Calculated properties

Compound & Functional & Remark & Result \\
\hline
PbS (111) [Fm-3m] on MoS2 (0001) [R3m] & r2SCAN+rVV10 & - & work of separation 0.259 J m⁻²; shortest interatomic distance across the interface 3.27 angstrom; interface dipole (ID) -0.591 eV \\
LaMg3 (100) [Fm-3m] on CaGeN2 (001) [I-42d] & r2SCAN+rVV10 & this method failed a lab check: work of separation & work of separation 2.61 J m⁻² \\
CuAlTe2 (110) [I-42d] on Sb2Te3 (0001) [R-3m] & r2SCAN+rVV10 & - & work of separation 0.182 J m⁻²; shortest interatomic distance across the interface 2.90 angstrom; interface dipole (ID) 0.447 eV \\
C2/m TaAs2(10-1) on I4/mmm Ba2ZrO4(110) & r2SCAN+rVV10 & this method failed a lab check: work of separation & work of separation 0.729 J m⁻² \\
NbN (100) [Fm-3m]/Ca4Sb2O (001) [I4/mmm] stack & r2SCAN+rVV10 with HSE06 band edges & this method failed a lab check: a barrier's change between two metals on one substrate & electron Schottky barrier 0.213 eV; hole Schottky barrier 1.15 eV \\
InGaAs2 (100) [P-4m2] [zincblende (110)]/MgB7 (010) [Imma] & r2SCAN+rVV10 with HSE06 band edges & - & valence band offset of InGaAs2 with respect to MgB7 0.139 eV; conduction band offset of InGaAs2 with respect to MgB7 -1.46 eV \\
I4/mmm Pt2Si(101) on P41212 SiO2(001), fit 3 & r2SCAN+rVV10 & - & shortest interatomic distance across the interface 1.62 angstrom \\
LaRu2 (100) [Fd-3m]/CaO (100) [Fm-3m] stack & r2SCAN+rVV10 with HSE06 band edges & this method failed a lab check: a barrier's change between two metals on one substrate & electron Schottky barrier 1.88 eV; hole Schottky barrier 3.43 eV \\
Au (110) [Fm-3m] on BaPdS2 (110) [Cmcm] & r2SCAN+rVV10 & this method failed a lab check: work of separation & work of separation 0.858 J m⁻² \\
Ta (110) [Im-3m] on LaRhO3 (001) [Pnma] & r2SCAN+rVV10 & - & shortest interatomic distance across the interface 2.02 angstrom; interface dipole (ID) 0.384 eV \\
PaAs (100) [Fm-3m] on BN (100) [F-43m] & r2SCAN+rVV10 & - & shortest interatomic distance across the interface 2.07 angstrom; interface dipole (ID) -3.73 eV \\
LiNbO2 (0001) [P6_3/mmc] on SiO2 (101) [P4_12_12] & r2SCAN+rVV10 & - & shortest interatomic distance across the interface 1.85 angstrom; interface dipole (ID) -6.17 eV \\
Fm-3m Cu(111) on P63mc Ru7B3(0001) & r2SCAN+rVV10 & - & work of separation 3.86 J m⁻²; shortest interatomic distance across the interface 2.46 angstrom; contact potential difference Φ(Cu) − Φ(Ru7B3) 0.297 eV \\
BaO (001)/Cu (001) interface & r2SCAN+rVV10 & this method failed a lab check: a work of adhesion's change between two substrates & work of separation 0.880 J m⁻²; effective work of adhesion min(W_sep, 2γ_metal) 0.877 J m⁻²; Young–Dupré contact angle 124 deg \\
CdS (10-10)–TiGe2 interface & r2SCAN meta-GGA & - & interface energy per unit area 1.02 J m⁻² \\
Fm-3m Ir(111) on Pm-3m VIr3(111) & r2SCAN+rVV10 & - & work of separation 6.04 J m⁻²; shortest interatomic distance across the interface 2.65 angstrom; contact potential difference Φ(Ir) − Φ(VIr3) 0.159 eV \\